Simulation summary

Q: What does transition-state theory on HSE06-D3(BJ)//r2SCAN+rVV10 give for the reaction O-SiHMe2* + O3 → O-SiHMe(OOOMe)* (oxidant's insertion; following O-H* + SiH2Me2 → O-SiHMe2* + H2; the grafted Si is bonded to one O of the surface) on alpha-cristobalite SiO2 (101) surface, single silanol coverage 4.9 /nm² (cell cross-section 1.63 nm² parallel to the surface) (remark: not checked against measurements; a lower path may exist; a spin crossing wasn't calculated; one determinant describes ozone poorly; other bonds change too)?
A: The log10 of the rate constant of crossing the barrier in s⁻¹ (from the adsorbed state, 300 °C) is 1.9 and the log10 of the rate constant of crossing the barrier in s⁻¹ (from the adsorbed state, 400 °C) is 3.3.

Q: What does r2SCAN+rVV10//rev-vdW-DF2 give for the reaction (CH3)2NNH2* → N(CH3)2* + NH2* on Ir(111) precovered with 1.9 (Cp) per nm² (1.61 nm² cell) (remark: the same calculation in rev-vdW-DF2 missed its lab check on clean surfaces' barriers; the layer has a lower arrangement that the search missed)?
A: The activation barrier from the adsorbed reactant is 0.24 eV.

Task: estimate the HSE06-D3(BJ)//r2SCAN+rVV10 result for the etch step *NH + HI(g) → I (on 1 Ga) + *NH-H (HI splitting its H-I bond) on GaN(10-10), with one OH on each top Ga and one H on each top N (0.99 nm² cell) (remark: not checked against measurements).
Answer: reaction energy (from the separated reactants to the product) 0.74 eV

Q: What does ωB97M-V/SMD//B3LYP-D4 give for the aqueous cleavage of the Si-O bond of Si(NH2)2(OH)-OSiH3 (a cluster model of silicon oxynitride) by water (helped by H3PO4) (3 further explicit waters, etchant at 1 mol/L, associative path) (remark: this method missed its lab check; probably overstates the barrier, as another protonated group would leave first)?
A: The gas-phase electronic part of the Gibbs energy barrier at 25 °C is 73.8 kJ/mol, the continuum solvation part of the Gibbs energy barrier at 25 °C is -23.3 kJ/mol, the zero-point part of the Gibbs energy barrier at 25 °C is 2.7 kJ/mol, the thermal enthalpy part of the Gibbs energy barrier at 25 °C is -1.0 kJ/mol and the entropic (-TΔS) part of the Gibbs energy barrier at 25 °C is 1.0 kJ/mol.

Q: What does r2SCAN meta-GGA give for an O atom (bonded to 2 In and 2 Zn at 1.97 to 2.16 Å) in amorphous InGaZnO_x (In/Ga/Zn molar ratio 1/1/2) (pristine, quenched model 7) (remark: such values missed their lab check; a learned potential made the glass; the sign means little, as η is near 1)?
A: The quadrupole coupling C_Q of ¹⁷O is -3.02 MHz and the field-gradient asymmetry η is 0.96.

Q: What does RPBE//r2SCAN+rVV10 give for the removal of one surface atom as SiBr(g) on 4H-SiC(0001) with a full H monolayer on the surface Si atoms, after 12.2 nm⁻² of the H have been replaced by Br (simulation cell with a 0.98 nm² cross-section parallel to the surface) (remark: not checked against measurements; a rebuilt layer, which a real surface needn't reach; an upper bound; on the hexagonally stacked one of this polytype's two terraces)?
A: The removal energy (at the easiest site found, with any ligands taken from the surface) is 3.89 eV.

Task: estimate the r2SCAN meta-GGA result for ZrN in #225 (under uniaxial compression along [100], all other stress components relaxed).
Answer: strain energy (at 12% compressive strain) 462.9 meV/atom

Q: What does r2SCAN meta-GGA give for the oxygen vacancy with an added hydrogen atom near the interface of Al2O3 deposited on GaN(0001) (amorphous Al2O3 on GaN(0001) (Ga face), interface no. 1, 4.8 Å from the interface into the Al2O3) (remark: one site in one model; includes a wider rearrangement of the stack; the defect moves or rebonds away from this site; a lower structure may be missing; the passivant doesn't stay bonded at the defect; not checked against measurements)?
A: The binding energy (positive if bound) relative to interstitial H 5.1 Å into the amorphous Al2O3 (Fermi level at the VBM of GaN) is -1.34 eV and the binding energy (positive if bound) relative to interstitial H 5.1 Å into the amorphous Al2O3 (Fermi level at mid-gap of GaN) is -1.34 eV.

Q: What does rev-vdW-DF2 give for an ordered monolayer of the carboxylic acid C19H38O2 (R-COOH → RCOO* + ½ H2, R = octadecyl) on (0001) face of bare rhenium (remark: this kind of calculation missed its lab check)?
A: The packing density with the lowest energy per molecule (out of 3.81, 4.36 and 5.08) is 4.36 molecules/nm².

Task: estimate the LAK with a full core hole on r2SCAN geometries result for an O atom (neighbours Ga at 1.95 Å (which has 4 O), Zn at 2.07 Å (3 O), Zn at 2.09 Å (5 O), In at 2.11 Å (4 O); 2.42 Å from the defect) at an O vacancy (charge 0; the missing O was bonded to 1 In, 1 Ga and 1 Zn; nearest metals Ga at 1.6 Å, Zn at 1.8 Å, In at 2.5 Å, Zn at 3.2 Å and Ga at 3.3 Å) in amorphous InGaZnO_x (In/Ga/Zn molar ratio 1/2/1) (convolved with a 1 eV broadening function, energies calibrated on the observed peak of ZnO) (remark: such values missed their lab check; a learned potential made the glass).
Answer: onset of the O K-edge absorption (where the cross-section reaches 0.25 Mb) 531.10 eV, centroid of the O K-edge absorption (over 528 to 548 eV) 538.53 eV, peak energy of the O K-edge absorption (1st of 3 peaks) 531.5 eV, peak energy of the O K-edge absorption (2nd of 3 peaks) 534.7 eV and peak energy of the O K-edge absorption (3rd of 3 peaks) 541.0 eV

Q: What does LC-ωPBE-D3(BJ)/SMD//B3LYP-D4 with no outer waters give for the aqueous conversion of [Sr(NO3)(OH)(H2O)6] (distorted dodecahedral, singlet, ligand bound by 1 O) to [Sr(NO3)(OH)(H2O)5] (capped trigonal prismatic, singlet, ligand bound by 1 O) (balanced by liquid water; ligand, in any protonation state: nitrate) (remark: not checked against measurements)?
A: The standard Gibbs energy change at 25 °C is -18.9 kJ/mol.

Q: What does G0W0@ωB97X-D3(BJ)//ωB97X-D3(BJ) give for gaseous AlHEt2 (name: diethylhydridoaluminium) (remark: not checked against measurements)?
A: The binding energy of occupied level 2 (counted from the highest, with levels of like energy grouped) is 10.3 eV, the binding energy of occupied level 3 (counted from the highest, with levels of like energy grouped) is 12.4 eV, the binding energy of occupied level 4 (counted from the highest, with levels of like energy grouped) is 12.6 eV, the binding energy of occupied level 5 (counted from the highest, with levels of like energy grouped) is 12.9 eV, the binding energy of occupied level 6 (counted from the highest, with levels of like energy grouped) is 13.2 eV and the binding energy of occupied level 7 (counted from the highest, with levels of like energy grouped) is 14.6 eV.